Q: What does r2SCAN+rVV10 give for the reaction In(CH3)3(g) → In(CH3)2* + CH3* (dissociative adsorption) at two bonded surface atoms (bare Ge and bare Ge) on Ge(110) surface with all other surface sites capped by H (lateral cell area of 1.36 nm²)?
A: The product-state bond length of the newly formed In–Ge bond is 2.67 Å and the product-state bond length of the newly formed C–Ge bond is 1.97 Å.